[r2SCAN meta-GGA] Fe2Ru9Au [P4/mmm] (remark: doubtful): density of states within about 0.4 eV of the Fermi level = 0.985 states/eV per atom, spin polarisation near the Fermi level = -5.73 %, largest spin moment on one atom = 2.724 μB
[OFR2] InBi2S4 [Pbam]: density of states within about 0.4 eV of the Fermi level = 0.394 states/eV per atom
[r²SCAN+rVV10] BaY2Se3 [P-3m1], C2/m order: density of states within about 0.4 eV of the Fermi level = 0.429 states/eV per atom
[DFT-LDA] Mn2PdAu3 [Cmmm]: density of states within about 0.4 eV of the Fermi level = 0.544 states/eV per atom, largest spin moment on one atom = 3.937 μB
[r2SCAN meta-GGA] CoPd3 [Pmmn], spins up-up-down-down: density of states within about 0.4 eV of the Fermi level = 1.026 states/eV per atom, largest spin moment on one atom = 2.413 μB, energy relative to the parallel start = 89.97 meV per Co atom [experimental value: CoPd3 (phase not stated): ordered moment = 2 μB (for Co, neutron diffraction)]
[r2SCAN meta-GGA] Fe2Pt3Pd7 [C2/m], +1.8% shear strain between [010] and [100]: density of states within about 0.4 eV of the Fermi level = 0.827 states/eV per atom, spin polarisation near the Fermi level = -29.76 %, largest spin moment on one atom = 3.483 μB
[HSE06 hybrid DFT] TaPt6Pb [Amm2], +1% biaxial strain in the (100) plane: density of states within about 0.4 eV of the Fermi level = 0.369 states/eV per atom
[r²SCAN+rVV10] In4SeS [P-3m1]: density of states within about 0.4 eV of the Fermi level = 0.258 states/eV per atom